Calculated properties

β-phase Si3N4(0001) with surface group densities of 6.0 nm⁻² (NH2) and 6.0 nm⁻² (NH), reaction N-H* + Co(iPr-amd)2 → N-Co(iPr-amd)* + HiPr-amd (first ligand exchange; iPr-amd = N,N'-diisopropylacetamidinato), lateral cell area of 1.50 nm² by r2SCAN+rVV10 (remark: a structure isn't fully relaxed) -> ZPE correction to the apparent activation barrier, measured from the separated reactants -0.09 eV, ΔZPE_ads before reaction 0.00 eV, zero-point energy correction to the reaction energy from the separated reactants to the separated products 0.02 eV